Calculated properties

formula & system & functional & remark & result \\
\hline
amorphous In-Ga-Zn-O (In:Ga:Zn = 4:2:3) & hydroxyl's O at interstitial H (charge -1; with two electrons trapped on metals) & r2SCAN ΔSCF & a learned potential made the glass; most sites may ionize in a larger cell; some sites include a lasting rearrangement of the glass; most sites are probably less stable than at charge +1 & 1σ width of the O 1s core-level shift (CLS) distribution for 24 sites 0.43 eV \\
amorphous InGaZnO$_{4}$ (a-InGaZnO$_{4}$) & O atom (of those within 4 Å) whose 1s level changes most at an O vacancy (charge +2) & LAK ΔSCF on r2SCAN geometries & not checked against measurements; a learned potential made the glass; some sites include a lasting rearrangement of the glass & 1σ width of the O 1s core-level shift (CLS) distribution for 71 sites 0.39 eV \\